Calculated properties

A Zn atom (with a share of the trapped electrons; neighbours O at 1.92, 1.93 and 2.37 Å; nearest metal Ga at 2.41 Å; 1.9 Å from the defect) at an O vacancy (charge 0; the missing O was bonded to 2 Ga and 1 Zn; nearest metals Ga at 1.7 Å, Ga at 1.8 Å, Zn at 1.9 Å, Zn at 2.9 Å and Zn at 3.6 Å) in amorphous InGaZnO4 of low density (5.24 g/cm³) was studied in r²SCAN (remark: not checked against measurements; a learned potential made the glass; with the core hole its sign may differ), where its initial-state Zn 1s binding-energy shift (relative to its element's mean in the defect-free film) equals 0.43 eV and its initial-state Zn 1s binding-energy shift (relative to the same atom without the defect) equals 0.56 eV. SiMe3Cl adsorbed on bare InP(110) (coverage 0.68 per nm², intact) was studied in r2SCAN+rVV10 (remark: this method missed its lab check), where its adsorption energy (negative if bound) equals -0.68 eV. Within harmonic transition-state theory on optB88-vdW//rev-vdW-DF2, the MoO₂Br₂* + SiCl₃* → MoO₂Br* + SiBrCl₃* step on the (112) surface of tetragonal MoSi₂ with Si termination (remark: the same calculation in rev-vdW-DF2 missed its lab check on barriers; the surface itself rearranges; further bonds break past the saddle) is found to have a log10 of the backward rate constant in s⁻¹ (300 °C, per site at unit coverages) of 10.1. Within rev-vdW-DF2, atomic H adsorbed on Rh(111) precovered with 4.0 CH per nm² (1.01 nm² cell) (remark: this method missed its lab check on clean surfaces) is found to have a formation energy (against H2(g)) of -0.48 eV and a change in adsorption energy from the clean surface (positive if weaker) of 0.04 eV. The reaction [C4H9S]* + MoCl5 → Cl* + [C4H9S]MoCl4 at a full inhibitor layer of butanethiol (bound by BuSH + OH* → C4H9S* + H2O; 4.1 per nm²) on amorphous WO3 with 4.1 OH per nm² (a model of tungsten's native oxide) (1.46 nm² cell) was studied in rev-vdW-DF2//r2SCAN+rVV10 (remark: not checked against measurements; a structure isn't fully relaxed; one patch of a glass that a learned potential made; other bonds change too), where its reaction energy (from the separated reactants to the adsorbed products) equals -0.17 eV. PhSH adsorbed on bare W(110) (0.88 intact molecules per nm²) was studied in r2SCAN+rVV10 (remark: at best metastable, as a reacted form is lower in r2SCAN+rVV10), where its net Bader charge on the adsorbate equals -1.49 e and its work function change on adsorption equals -1.05 eV. Within PBE0-D3(BJ)//ωB97X-D3(BJ), the gas-phase ion-pair formation e⁻ + Al(SiH3)Cl2 → Al(SiH3)Cl⁺ + Cl⁻ + e⁻ (remark: not checked against measurements) is found to have a thermochemical threshold energy at 0 K of 8.23 eV. Within HSE06, the (Hᵢ–P_Si) defect complex in 4H-SiC (at the h site of Si, total magnetic moment 0 μ_B for q = +2 and 1 μ_B for q = +1, metastable configuration for q = +2) (remark: one charge is never the lowest (negative U); the pair isn't bound at some charges; such energies were too low in their lab check) is found to have a vertical photoionization energy (electron release from charge +1) of 2.90 eV and a vertical emission energy if radiative (hole capture at charge +1) of 0.24 eV. Within one-shot HSE06 on r2SCAN+rVV10 orbitals and geometries, a free-standing β-Ga₂O₃ (2̄01) slab (C2/m phase) with 6 cation layers (orientation referred to a 12.2 Å × 3.0 Å × 5.8 Å cell, in-plane strain ε_xx = ε_yy = +2%, uncovered faces) (remark: not checked against measurements) is found to have a surface energy (mean of both faces, relative to the equally strained crystal) of 0.83 J/m2, an energy relative to the bulk β (C2/m) phase without strain of 221.1 meV per cation and an energy of the equally strained crystal that it was cut from relative to the bulk β (C2/m) phase without strain of 20.3 meV per cation. An O atom (in CH3O2S; bonded to S, and to Ru of the surface; one of 2 alike) of reacted MeSO3H (split into CH3O2S (on Ru) and OH (on Ru)) on clean Ru(0001) surface (surface concentration Γ = 0.99 nm⁻²) was studied in r2SCAN ΔSCF on r2SCAN+rVV10 geometries (remark: its lab check passed, but had no case like this; other products may be lower), where its core-level O 1s binding energy (from the Fermi level, calibrated to one measured line) equals 530.92 eV. Within HSE06 on r2SCAN+rVV10 geometries, zincblende Ga₀.₇₅Sc₀.₂₅N with 8.33% Lu cation substitution (zero stress, one Ga₃₂Sc₁₂Lu₄N₄₈ special quasirandom structure (SQS)) (remark: this method missed its lab check) is found to have a computed band gap (counting any defect levels) of 3.53 eV. Within ωB97M-V without VV10//ωB97X-D3(BJ), gaseous PCl2(NHMe) (name: dichloro(methylamino)phosphine) (remark: not checked against measurements) is found to have a mean static electronic polarizability of 11.3 Å³. Within HSEsol, Ga on Sn's site in rutile SnO2 (P42/mnm) (in its lowest form at each charge) (remark: the supercell may bias an open shell's anisotropy; not checked against measurements) is found to have a lowest principal value of the elastic dipole (positive if it expands the crystal) (charge 0) of -9.7 eV, a middle principal value of the elastic dipole (positive if it expands the crystal) (charge 0) of -6.9 eV and a highest principal value of the elastic dipole (positive if it expands the crystal) (charge 0) of 1.5 eV. The (V_O–V_O) defect complex in low quartz (SiO₂) (charge +1, spin 1/2, about C1 symmetry, nucleus: Si with 3 O at 1.62 to 1.64 Å and 1 Si at 2.41 Å, 2.41 Å from the atom with the most spin) was studied in HSE06 (remark: this charge is never the stable one; the isotropic part lacks core polarization), where its principal ²⁹Si hyperfine value (smallest in size) equals -271 MHz, its principal ²⁹Si hyperfine value (middle in size) equals -273 MHz and its principal ²⁹Si hyperfine value (largest in size) equals -313 MHz. CH₃C(CH₃)O adsorbed on the Ni(111) surface was studied in detailed balance with unit sticking on optB88-vdW//rev-vdW-DF2 (remark: the same calculation in rev-vdW-DF2 missed its lab check on binding energies), where its log10 of the desorption rate constant in s⁻¹ (200 °C) equals 9.9, its log10 of the desorption rate constant in s⁻¹ (300 °C) equals 11.3 and its log10 of the desorption rate constant in s⁻¹ (400 °C) equals 12.3. the elementary step cyclo[CCHCH₂CHCHCHCHCH]* + O* -> cyclo[CCCH₂CHCHCHCHCH]* + OH* on the Cu(111) surface was studied in harmonic transition-state theory on rev-vdW-DF2 (remark: this method missed its lab check on barriers), where its log10 of the forward rate constant in s⁻¹ (200 °C, per site at unit coverages) equals 6.8, its log10 of the forward rate constant in s⁻¹ (300 °C, per site at unit coverages) equals 7.9, its log10 of the forward rate constant in s⁻¹ (400 °C, per site at unit coverages) equals 8.8 and its log10 of the backward rate constant in s⁻¹ (300 °C, per site at unit coverages) equals 4.6.